Computed values

crystal, space group, system, theory, remark, result
Sc5Si3(10-12), "P63/mcm, hexagonal", -, r2SCAN+rVV10, -, specific surface energy 1.6 J/m²
hexagonal zirconium(II) oxide, "P-62m, hexagonal", -, r2SCAN, -, surface energy of the most stable facet and termination 1.68 J/m²; electron work function for the energetically most favorable surface orientation and termination 3.14 eV
NbAs, I41md, "(001) surface, slab: large", r2SCAN, -, adsorption energy E_ads of H at the r2SCAN level -1.201 eV
BiInO4, "P2/c, monoclinic", -, HSE06, -, calculated smallest direct gap 1.18 eV
Hf2PbC, P63/mmc, (0001) surface, r2SCAN, "on the Hf side of (0001), next to Hf", activation barrier Ea for H2O(ads) dissociation calculated with the r2SCAN functional 0.21 eV; r2SCAN final-state (FS) energy of H2O split into neighbouring adsorbates -4.50 eV; r2SCAN TS energy for H2O dissociation relative to the gas-phase molecule and clean surface -0.668 eV
zinc blende beryllium telluride(110), -, -, r2SCAN+rVV10, -, electron affinity at the semilocal level 3.13 eV; ionisation potential from a semi-local functional 5.44 eV
SrZrP2, R-3m, -, r2SCAN, -, volume per atom 23 Å³/atom
Cu3Pt3S8(0001), "R-3m, rhombohedral", -, r2SCAN, -, specific surface energy 0.3 J/m²